Calculated properties

crystal; case; functional; remark; thermodynamic transition level ε(+1/0) relative to the valence band maximum of amorphous InGaZnO4 [eV]
an O vacancy with added S near the interface of amorphous SiO2 on amorphous InGaZnO4; 0.3 Å into the amorphous SiO2 from interface 1; HSE; "one site in one model; a metastable level; this method missed its lab check"; 0.94